First-principles data

Task: estimate the optB88-vdW result for MgZr2Al (No. 123).
Answer: DOS near E_F (about ±0.4 eV) 0.737 states/eV per atom

Task: estimate the DFT-LDA result for a neutral Hf-on-V antisite in HfZrV4 (F-43m) (24-atom cell).
Answer: DOS near E_F (about ±0.4 eV) 1.750 states/eV per atom

Q: What does DFT (PBEsol) give for a neutral As vacancy (next to 3 Ni) in Ba2NiAuAs2 (P-6m2) (24-atom cell)?
A: The DOS near E_F (about ±0.4 eV) is 0.502 states/eV per atom, the electron spin polarization in an energy window around E_F is -2.15 %, the net spin magnetic moment per cell is 0.213 μ_B and the maximum local spin moment is 0.062 μ_B.

Q: What does PBEsol+SOC give for Ti3WCo2 (No. 123)?
A: The DOS near E_F (about ±0.4 eV) is 0.964 states/eV per atom.